Computed values

When the reaction C6H15OSi* + H2O → C6H16OSi + OH* at a full inhibitor layer of butyl(dimethylamino)dimethylsilane (bound by SiMe2(nBu)(NMe2) + H* → SiC6H15* + C2H7N; 2.5 per nm²) on amorphous HfO2 with 6.7 OH/nm² (1.19 nm² surface unit cell, gas-phase pressure of 10 Pa) is calculated with transition-state theory on ωB97M-V//r²SCAN+rVV10 (remark: r2SCAN+rVV10 missed its lab check on layers' densities and losses; crowded by its periodic images; one patch of a glass that a learned potential made; other bonds change too; the loss may only thin the layer), the common logarithm of the net per-site reaction rate in s⁻¹ at 150 °C, competition from other reactions ignored is -2.2, the common logarithm of the net per-site reaction rate in s⁻¹ at 250 °C, competition from other reactions ignored is -0.2, the common logarithm of the net per-site reaction rate in s⁻¹ at 350 °C, competition from other reactions ignored is 1.1 and the common logarithm of the net per-site reaction rate in s⁻¹ at 450 °C, competition from other reactions ignored is 2.0.